First-principles data

strained cells' stresses (r2SCAN) predicts that Ag2In2GeS6 (Cc) has an input longitudinal modulus for the AMSET calculation of 60 GPa. strained cells' stresses (r2SCAN+rVV10) predicts that NaCuSe2 (P21/c) (temperature: 600, bands: hse06, carriers: electrons, doping: 19) has an input longitudinal modulus for the AMSET calculation of 64 GPa. strained cells' stresses (r2SCAN) gives Cu2SiSe3 (Cc, #9) an input longitudinal modulus for the AMSET calculation of 114 GPa. strained cells' stresses (r2SCAN) predicts that BaIn2Te2S2 (Cccm, #66) has an input longitudinal modulus for the AMSET calculation of 45 GPa. strained cells' stresses (r2SCAN+rVV10) predicts that ZnS (P6222, #180) has an input longitudinal modulus for the AMSET calculation of 149 GPa. strained cells' stresses (r2SCAN+rVV10) predicts that Sc2O2S (P63/mmc, #194) has an input longitudinal modulus for the AMSET calculation of 257 GPa. strained cells' stresses (r2SCAN+rVV10) gives Ag2MgGeSe4 (I-4, #82) an input longitudinal modulus for the AMSET calculation of 69 GPa. strained cells' stresses (r2SCAN+rVV10) gives antifluorite Mg2Ge (Fm-3m) an input longitudinal modulus for the AMSET calculation of 124 GPa.